Simulation summary

* Cr (110)/polar orthorhombic hafnia-type HfO2 (110): r²SCAN+rVV10 (remark: this method failed a lab check: a work of adhesion's change between two substrates) ideal work of separation 2.26 J/m2, adhesion work (no more than twice the surface energy of the metal) 2.26 J/m2, contact angle θ 106 deg
* I222 Ag2BaSnS4 (001)/P6_3mc CdS (11-20) interface: r²SCAN+rVV10 ideal work of separation 0.73 J/m2, shortest nearest-neighbor distance across the interface 2.58 Å, interfacial dipole energy -0.19 eV
* Fd-3m TiW (100) [bcc (100)] deposited on P6_3mc CdSe (10-10): r²SCAN+rVV10 with HSE06 band edges (remark: this method failed a lab check: a barrier's change between two metals on one substrate) Schottky barrier Φn 0.04 eV, Schottky barrier Φp 1.42 eV
* bilayer CuAlP2Se6: r²SCAN+rVV10 (remark: this method failed a lab check: work of separation) W_sep 0.283 J/m2
* a-Pr2Si2O7 on top of GaN: dielectric-dependent PBE0 (remark: a learned potential made the glass; 4f levels left out) calculated energy gap of the insulator 6.764 eV
* WNi4/ZnSe (001) interface: r2SCAN meta-GGA γ_int 1.53 J/m2
* vertical arsenene/MoSi2N4 heterostructure of monolayers: r²SCAN+rVV10 with HSE06 band edges (remark: this method failed a lab check: barrier for holes) VBO (MoSi2N4 − arsenene) -0.346 eV
* I4_1/amd LuVO4 (110)/Pnnm PtO2 (110) interface: r²SCAN+rVV10 ideal work of separation 1.62 J/m2, shortest nearest-neighbor distance across the interface 1.98 Å, interfacial dipole energy -0.65 eV
* Pnnm Zr2Se(010) on P-3m1 TiSe2(0001): r²SCAN+rVV10 ideal work of separation 2.07 J/m2, shortest nearest-neighbor distance across the interface 2.62 Å, work function difference (Zr2Se minus TiSe2) -1.62 eV
* P6_3/mmc Ru (10-10)/Fm-3m GeTe (100) interface: r²SCAN+rVV10 (remark: this method failed a lab check: work of separation) ideal work of separation 3.04 J/m2
* Ti2Ga3/CdSe (0001) interface: r²SCAN with HSE06 band edges (remark: this method failed its lab check) Schottky barrier Φn -0.55 eV, Schottky barrier Φp 1.96 eV
* I-4 ZnAl2Se4 (100)/Pnma Sb2S3 (100): r²SCAN+rVV10 with HSE06 band edges VBO (ZnAl2Se4 − Sb2S3) -0.67 eV, CBO (ZnAl2Se4 − Sb2S3) 0.78 eV
* Fm-3m NdN (100)/P-62m CaP (10-10): r²SCAN+rVV10 with HSE06 band edges (remark: 4f levels left out) VBO (NdN − CaP) -0.95 eV, CBO (NdN − CaP) -1.48 eV
* AgNbO3/La0.5Bi0.5ScO3 heterostructure grown on AgNbO3(001): a dielectric-dependent hybrid + SOC VBO (AgNbO3 − La0.5Bi0.5ScO3) -0.122 eV, calculated band gap Eg of AgNbO3 2.263 eV, calculated band gap Eg of La0.5Bi0.5ScO3 3.762 eV
* Al0.625Ga0.375As/AlAs0.875P0.125 heterostructure grown on GaAs(001): HSE06 + SOC CBO (AlAs0.875P0.125 − Al0.625Ga0.375As) -0.257 eV, VBO (Al0.625Ga0.375As − AlAs0.875P0.125) 0.276 eV, calculated band gap Eg of Al0.625Ga0.375As 1.955 eV, calculated band gap Eg of AlAs0.875P0.125 1.974 eV
* In0.0625Al0.9375Sb/GaSb heterostructure grown on In0.0625Al0.9375Sb(001): HSE06 + SOC CBO (GaSb − In0.0625Al0.9375Sb) -0.617 eV, VBO (In0.0625Al0.9375Sb − GaSb) -0.483 eV, calculated band gap Eg of In0.0625Al0.9375Sb 1.517 eV, calculated band gap Eg of GaSb 0.417 eV